First-principles data

According to PET-OMAD-S (machine-learned potential), GaAl4N2As3 [I-4m2] has a lowest optical-branch frequency at the BZ center (negative for an imaginary mode) of 66.27 cm-1.
According to PET-OMAD-S (machine-learned potential), NbRu2Ta2W [Cmmm] (-3% uniaxial strain along [001]) has a mean atomic volume of 15.7 Å^3/atom.
According to PET-OMat-S (machine-learned potential), Ba$_{2}$NiAgAs$_{2}$ [P$\bar{6}$m2] has a second-order elastic constant C$_{44}$ of 24.21 GPa, a Hill-averaged Poisson ratio of 0.295, a longitudinal acoustic velocity (polycrystalline average) of 3.654 km/s, a shear sound speed (polycrystalline) of 1.971 km/s and a Debye characteristic temperature from elastic data of 219.2 K.
According to DFT-r2SCAN, KNa5H4F2 [Cm] has an electron effective mass of 0.57 m₀.